Crystal	Symmetry	Case	Method	Remark	Result
the aqueous oxidation of the Ge-H bond of GeH(GeH3)2-H (a cluster model of germanium) by Cl2	-	3 further explicit waters, etchant at 1 mol/L, one-step oxidation	ωB97M-V/SMD//B3LYP-D4	this method missed its lab check; no saddle was found, so a constrained structure stands in for it	Gibbs energy of the transition state relative to the separated reactants (Ge-Cl forms, H-O forms, Ge-H breaks, Cl-Cl breaks and H transfer, 25 °C) 23.7 kJ/mol
polar orthorhombic (Pca21) HfO2 with Y on 3.12% of the cation sites and H on 1.56% of the anion sites	-	stress-free, one quasi-random Hf31YO63H cell	DFT (PBEsol)	-	average low-frequency dielectric constant at constant strain 22.2; clamped static relative permittivity along a (long axis) 19.7; constant-strain static dielectric constant, b-axis component 24.3; low-frequency dielectric constant along [001], the polar axis, at constant strain 22.5
amorphous SiOₓ with x = 1.5 (modelled as Si44O66)	-	one NH3 molecule, at one cell's lowest site, centred 2.47 Å from the nearest atom of the undisturbed glass, closest contact N to Si 2.18 Å	r2SCAN on r2SCAN+rVV10 geometries	not checked against measurements; the glass is a bond-switching model	incorporation energy relative to the isolated gas species (negative if bound) -0.46 eV
B substituting for Si at the Σ3 (112)[1-10] symmetric tilt grain boundary in diamond-cubic Si	-	charge state -1, single solute atom in a 1.45 nm² boundary cell	HSE06 hybrid DFT	not checked against measurements; no finite-size charge correction; its zero is rough, as the thin grains aren't like the bulk	solute segregation energy to the lowest-energy site from a substitutional site in bulk Si (negative if bound) -0.27 eV
Cr at a Σ = 13 (431)[-111] symmetric tilt GB in body-centred cubic Mo	-	1 solute atom per 1.01 nm²	r2SCAN meta-GGA	only its sign was checked against measurements	free-surface minus interface segregation energy per solute atom (Rice-Wang, negative = embrittling), with the most stable site on either fracture surface -0.08 eV; areal change in separation energy caused by the solute, for the most favorable site on either fracture surface -0.01 J m⁻²
SiH4* → SiH3* + H* step on Ni/Si-terminated NiSi(111) carrying 1.3 preadsorbed N,N'-diisopropylacetamidinate (iPr-amd) ligands per nm²	-	1.54 nm² cell, iPr-amd: N,N'-diisopropylacetamidinate	harmonic transition-state theory on RPBE//rev-vdW-DF2	an adsorbed state may be short-lived; no saddle was found on the path; the reactant is unbound in this method, so this means little	decadic logarithm of the forward rate coefficient in s⁻¹ at 200 °C 1.8; decadic logarithm of the forward rate coefficient in s⁻¹ at 300 °C 3.4; decadic logarithm of the forward rate coefficient in s⁻¹ at 400 °C 4.6
(0001) face of beta-Si3N4 carrying 6.0 NH2 sites and 6.0 NH sites per nm²	-	band of the symmetric N-H stretch of hydrogen-bonded NH2 bonded to Si (one mode per cell) at the reacting site after the step Ru(chd)(CO)3 → Ru(chd)(CO)2* + CO (chd = 1,3-cyclohexadiene), 1.5 nm² per periodic cell	r2SCAN+rVV10	not checked against measurements; the product may have lower forms	absolute IR intensity A per cell (E-field perpendicular to the surface) 11 km/mol
perovskite-phase SrHfO3 with 1 indium and 1 niobium co-substituted for hafnium in every 8 formula units	-	lowest in energy of the arrangements tried, relaxed to σij = 0, P-1 space group	r2SCAN+rVV10	not checked against measurements	VBM O fraction 0.86; VBM In fraction 0.09; Nb contribution to the conduction band minimum 0.60; Hf contribution to the conduction band minimum 0.24; O contribution to the conduction band minimum 0.13
amorphous In-Ga oxide (In:Ga = 3:1)	-	O atom (bonded to 3 In and 1 Ga; 2.69 Å from the defect) at an O vacancy holding one H (charge -1; as H on metal; the missing O was bonded to 2 In and 2 Ga; nearest metals Ga at 1.8 Å, In at 2.3 Å, In at 2.6 Å, Ga at 3.4 Å and Ga at 3.5 Å)	HSE06 on r2SCAN geometries	such values missed their lab check; a learned potential made the glass; the structure isn't a minimum in HSE06; it may ionize in a larger cell; metals trap two of the electrons, and in HSE06 such forms are almost never as stable as charge +1; includes a lasting rearrangement of the glass	¹⁷O quadrupolar coupling constant C_Q -4.34 MHz
Q³ α-cristobalite SiO2(101) surface (4.9 SiOH nm⁻²)	-	band of the torsion of CH3 bonded to N (mixed with the skeletal bend at Hf bonded to three N and two O; rock of CH3 bonded to N; 2 modes per cell) at the reacting site after the step B-O-H* + Hf(NMe2)4 → B-O-Hf(NMe2)3* + HNMe2 (earlier: BCl3 binds at O-H and loses Cl as HCl, then H2O replaces the grafted group's Cl with OH, releasing HCl (twice)), 1.6 nm² per periodic cell	rev-vdW-DF2	not checked against measurements; the product may have lower forms; less sure, as it couples to atoms that were held	absolute IR intensity A per cell (E-field perpendicular to the surface) 6.2 km/mol
(100) HfF4	-	ligand transfer F* + CH3COOH → CH3COO* + HF, which hands CH3COO to a top Hf atom (originally bonded to 6 F), 1.52 nm² slab cell	r2SCAN+rVV10	-	ZPE correction to Ea (from the adsorbed state) -0.12 eV; zero-point correction to the apparent activation barrier, measured from the separated reactants -0.04 eV; ZPE correction to the adsorption energy before reaction 0.08 eV
V_O defect in the interface region of a-HfO2 on a-Al2O3	-	at a depth of 4.1 Å in amorphous Al2O3 from interface 1, 3-fold coordinated by Al	HSE06 hybrid DFT	one site in one model; this method missed its lab check	Fermi-contact term A_iso for Al-27, atom of highest spin density, q = +1 501.8 MHz
an extra Ti atom in hydrogenated amorphous silicon carbonitride (SiCN:H) with 21% H	-	charge 0, mean over cells	r2SCAN meta-GGA	not checked against measurements; the glass is a bond-switching model; a saddle is unconfirmed; the guest binds to a flaw of the glass in some cells; a lower path may be missing	diffusion barrier for 10 Å of travel starting at the global-minimum site 4.24 eV
F solute atom at the [1-10]-axis Σ11 symmetric tilt CSL boundary on the (113) plane of fcc Au	-	1 solute atom per 0.71 nm²	DFT (PBEsol)	only its sign in r2SCAN was checked against measurements	free-surface minus interface segregation energy per solute atom (Rice-Wang, negative = embrittling), with the most stable site on either fracture surface -1.34 eV
the reaction NH3* → NH2* + H* on Ir(111) precovered with 1.2 (Cp) per nm²	-	1.61 nm² cell	harmonic transition-state theory on r2SCAN+rVV10//rev-vdW-DF2	the same calculation in rev-vdW-DF2 missed its lab check on clean surfaces' barriers; any barrier to entering the layer is left out	log10 of the unblocked reaction probability per gas-surface encounter at 300 °C (no blocking by the layer) -3.2
hydroxylated (-111) surface of monoclinic HfO2 (2.3 terminal OH/nm², 2.3 bridging OH/nm², 2.3 H2O/nm²)	-	surface Hf atom (bonded to 6 O, and to 2 F of the adsorbate; 1.6 Å below the adsorbate-free surface's top heavy atom) beside reacted F2 (split into 2 × F (on Hf)), at a coverage of 0.76/nm²	HSE06 ΔSCF on r2SCAN+rVV10 geometries	its lab check passed, but had no case like this; other products may be lower; less sure for a transition metal in a compound	Hf 4f7/2 relative binding energy (substrate line set to zero) 0.31 eV
4H-SiC	P63mc	Mg on Si's site next to Si on C's site, 4H polytype, charge +4, Cs symmetry, local vibrational mode: the 2nd highest of 2 found about its light atoms, mostly of atoms other than the defect's Si, in a phonon gap	RPBE at r2SCAN's lattice	its lab check passed, but had no case like this; further local modes may be missing	wave number within the harmonic approximation 631 cm⁻¹
interstitial H in amorphous In-Al-Zn oxide (In:Al:Zn = 3:1:2)	-	mean over sites	HISS	a learned potential made the glass; not checked against measurements; some of its traps are shallow in r2SCAN, and may ionise in a larger cell	transition level (−1/+1) below Ec -0.33 eV; thermodynamic transition level ε(+1/-1) measured downwards from the CBM, after any downhill hop in each charge state -0.34 eV
Zn0.67Mg0.33O in the NaCl (B1) structure with 4.17% germanium on the metal sites and compensating metal vacancies on 4.17% of them	-	fully relaxed Zn28Mg16Ge2O48 supercell, one special quasi-random structure	r2SCAN+rVV10	not checked against measurements	unit-cell parameter a 4.228 Å
diamond (carbon)	-	Si_C-Mg_C associate, charge -1, spin 1/2, about Cs symmetry, nucleus: Mg with 9 C at 1.80 to 2.22 Å and 1 Si at 2.22 Å, part of the defect, 1.8 Å from the atom with the most spin	HSE06 hybrid DFT	-	²⁵Mg nuclear quadrupole coupling constant -16.8 MHz; EFG asymmetry parameter η 0.06; Voronoi atomic spin population ρ 0.025 electrons; integrated s spin density inside the atomic PAW sphere -0.002 electrons; p contribution to the site's PAW-sphere spin magnetisation 0.011 electrons; atomic d spin population ρd (PAW sphere) 0.019 electrons
the gas-phase ion-pair formation e⁻ + NiCl2(NCMe) → NiCl2⁻ + MeCN⁺ + e⁻	-	NCMe: acetonitrile	CCSD(T)//ωB97X-D3(BJ)	not checked against measurements	thermodynamic energy threshold E_thr at 0 K 10.07 eV
Rh(CH2CHCH2)(CO)* on Si-terminated RhSi(011) (MnP prototype, b < a < c) at a preadsorbed Si coverage of 15.2 nm⁻²	-	slab cell with a surface area of 1.58 nm²	r2SCAN+rVV10//rev-vdW-DF2	the same calculation in rev-vdW-DF2 missed its lab check on clean surfaces; the clean surface was searched harder than the layer	adsorption energy relative to that on the clean surface (positive = destabilized) 0.36 eV
the reaction Mo((CH3)3CN)(N(CH3)2)* → Mo(N(CH3)2)* + (CH3)3CN* on Mo/Si-terminated tetragonal MoSi2(110)	-	-	RPBE//rev-vdW-DF2	no saddle, and the path may rise further	energy barrier of the proposed pathway from the adsorbed reactant 1.25 eV
non-crystalline Ga-Zn oxide of metal composition Ga:Zn = 1:1	-	O atom (bonded to 2 Ga and 1 Zn; 2.67 Å from the defect) at interstitial H (charge +1; as a hydroxyl; nearest metals Ga at 2.4 Å, Ga at 2.5 Å, Zn at 2.8 Å, Zn at 2.8 Å and Ga at 3.0 Å)	r2SCAN meta-GGA	not checked against measurements; a learned potential made the glass; without the cell's charged background, about 0.2 eV higher per unit of positive charge; with the core hole its sign may differ	initial-state O 1s binding energy relative to the average for oxygen in the defect-free film 0.28 eV; defect-induced initial-state shift in the O 1s binding energy of the same atom 0.35 eV